At the HSE06 level, the point defect Fe$_{i}$ in zinc-blende gallium arsenide shows a distance from the Fe atom to its nearest neighbour, As (charge +2) of 2.48 Å and a distance from the Fe atom to its nearest neighbour, Ga (charge +1) of 2.55 Å.